1. the aqueous cleavage of the Si-Si bond of SiH(SiH3)2-SiH3 (a cluster model of silicon) by OH⁻, no further explicit waters, etchant at 1 mol/L, associative path: ωB97M-V/SMD//B3LYP-D4 (remark: this method missed its lab check; with so few waters the separated reactants lie too high, so the etchant seems too reactive) ΔE_elec of the product complex vs. separated reactants -108.2 kJ/mol
2. HF-mediated Mo–O bond scission in the MoO₃ model cluster MoO₂(OH)-OMoO₂OH in water, 1 M etchant, 6 more waters treated explicitly, bond from the metal to the incoming group forms first: ωB97M-V/SMD//B3LYP-D4 (remark: this method missed its lab check; includes the metal's uptake of water; the metal may hold too few waters; forms with a further bridge, which can be much lower, were left out) ΔE_elec of the product complex vs. separated reactants -89.2 kJ/mol